Calculated properties

PBE gives NbTi2VO8 [Cmm2] a D_calc of 4.659 g/cm^3, an average nearest-neighbor distance of 1.965 Å, a lattice constant a of 6.594 Å, a b of 6.636 Å, a c-axis lattice parameter of 5.989 Å and a Nb-site bond length averaged over the 6 nearest neighbours of 1.998 Å. PBE predicts that the Cr-Fe-Co-Ni compound CrFe2CoNi8 [P4/mmm, #123] has a D_calc of 8.656 g/cm^3, an average nearest-neighbor distance of 2.487 Å, a lattice constant a of 3.517 Å, a c-axis lattice parameter of 10.74 Å and a Cr-site bond length averaged over the 12 nearest neighbours of 2.495 Å. PBE+D3(BJ) gives NbSTe [R3m, #160] a D_calc of 6.355 g/cm^3, an average nearest-neighbor distance of 2.575 Å, a lattice constant a of 3.463 Å, a c-axis lattice parameter of 19.07 Å and a Nb-site bond length averaged over the 6 nearest neighbours of 2.631 Å. PBEsol gives W3Pt [Pm-3m] a D_calc of 20.11 g/cm^3, an average nearest-neighbor distance of 2.793 Å, a lattice constant a of 3.950 Å and a W-site bond length averaged over the 12 nearest neighbours of 2.793 Å.